crystal & symmetry & method & result \\
\hline
Ca$_{2}$Ir$_{4}$Ge$_{3}$Sb & P$\bar{4}$m2, tetragonal & r2SCAN & EFG tensor eigenvalue V$_{zz}$ for Ca 0.92 ×10²¹ V/m²; calcium electric field gradient (EFG) asymmetry parameter 0.13; unsigned quadrupole coupling constant (QCC) of Ca 0.910 MHz; highest Ca NQR frequency 0.195 MHz; EFG tensor eigenvalue V$_{zz}$ for Sb -13.7 ×10²¹ V/m²; antimony electric field gradient (EFG) asymmetry parameter 0.00 \\
La$_{5}$InS$_{4}$ (lanthanum indium sulfide) & I4/m, tetragonal & r2SCAN+rVV10 & CIELAB lightness L* 66; a* 1; CIELAB yellow-blue coordinate b* 7; C*$_{ab}$ 7 \\
C8H10O3 & P21 & r2SCAN+rVV10 & effective electron mass in the a direction 2.0 m0; electron effective mass perpendicular to the ab plane 12 m0; electron effective mass along b 33 m0 \\
Sc-Ta-Rh compound Sc$_{4}$TaRh$_{5}$ & P4/mmm, tetragonal & r2SCAN & reflectance at 450 nm 32 %; reflectance at 550 nm 42 %; reflectance at 633 nm 53 %; reflectance at 650 nm 55 % \\
RaCN2 & R-3m & r2SCAN shifted to the HSE06 gap & direct-transition absorption onset at α = 1 × 10⁴ cm⁻¹ 4.71 eV; calculated absorption onset energy minus bandgap 1.12 eV; direct-transition absorption onset at α = 10 × 10⁴ cm⁻¹ 5.42 eV; absorption coefficient at 589 nm from direct transitions 0.00 per μm; ideal PCE at 0.5 μm absorber thickness (direct transitions only) 0.0 % \\
C12H12CdCl2N2O2 & P-1 & r2SCAN+rVV10 & E$_{form}$ -0.27 eV atom⁻¹ \\
Sc-Pd-Cu-Ga compound Sc$_{2}$PdCuGa$_{4}$ & Amm2, orthorhombic & r2SCAN & plasma energy ħω_p 3.28 eV; rms electron group velocity at E$_{F}$ 4.74 ×10⁵ m/s; ρλ 24.7 ×10⁻¹⁶ Ω m²; lowest free-carrier plasma energy 2.33 eV; ħω_p (max) 3.72 eV; resistivity–mean free path product along the best axis 19.2 ×10⁻¹⁶ Ω m² \\
Nb-Ni-Al compound Nb$_{2}$Ni$_{2}$Al & Cmmm, orthorhombic & r2SCAN & unsigned quadrupole coupling constant (QCC) of Ni 9.50 MHz; highest Ni NQR frequency 4.95 MHz; EFG tensor eigenvalue V$_{zz}$ for Al 1.68 ×10²¹ V/m²; aluminum electric field gradient (EFG) asymmetry parameter 0.50; unsigned quadrupole coupling constant (QCC) of Al 5.95 MHz; highest Al NQR frequency 1.71 MHz \\